First-principles data

ZnTe [Pnma], at 0.5 GPa / PBEsol / hole mass (harmonic mean over directions) 0.253 m_e [experiment: ZnTe (zincblende, F-43m) at ambient pressure: hole mass 0.65 m_e (300 K)]
Au2CdGeTe4 [Amm2, #38] / PBEsol / formation energy -0.04 eV per atom